Calculated properties

CdZn3S2Se2 (Cm), substitutional copper impurity at the cadmium site (CuCd), 1 in 4; r2SCAN; lattice constant a 13.18 Å; lattice constant b 3.949 Å; lattice constant c 6.855 Å; mean distance from the doped site to its 4 nearest neighbours 2.330 Å; change in volume per atom -2.339 %
Sc4AlInN6 (Cmmm); mTASK; electron effective mass 0.34 m_e
Sr3PdAl3Ge2 (P-62m); MACE-MPA-0 (machine-learned potential); formation energy -0.51 eV/atom
MgGaAs (C2), (100) slab, 11.1 Å film; r2SCAN; ionization potential 4.40 eV
AuCu4Sn (F-43m), Si substituting for Sn, 1 in 4; HSE06; density of states within about 0.4 eV of the Fermi level 0.274 states/eV per atom
UIrGa5 (P4/mmm), substitutional silicon impurity at the gallium site (SiGa) (12-fold site), 1 in 20; MACE-MPA-0 (machine-learned potential); substitution energy 0.20 eV
Pb4Se3Te (I4/mmm), neutral tellurium self-interstitial (Te_i), 32-atom cell, from the pure elements; PBEsol; formation energy 2.23 eV
Al2B5N5As2 (R3m), substitutional phosphorus impurity at the nitrogen site (PN) (site 4 of 5), 5% P; vdW-DF-cx; density of states within about 0.4 eV of the Fermi level 0.075 states/eV per atom
Ir2Co3 (P-6m2), substitutional nickel impurity at the iridium site (NiIr) (site 1 of 2), 25% Ni; LDA; density of states within about 0.4 eV of the Fermi level 1.296 states/eV per atom; spin polarisation near the Fermi level -13.50 %; net spin moment of the cell 9.741 μB; largest spin moment on one atom 1.650 μB
TiNbO4 (I41md), (110) surface, 4.7 Å film; SevenNet-l3i5 (machine-learned potential); surface energy 0.81 J/m2
BaPt4Si4 (I4/m), (100) slab, 12.7 Å film; HSE06; work function 4.13 eV
CaCu2O4 (Pmna), Hg substituting for Cu, 1 in 8; TM; net spin moment of the cell 1 μB; largest spin moment on one atom 0.157 μB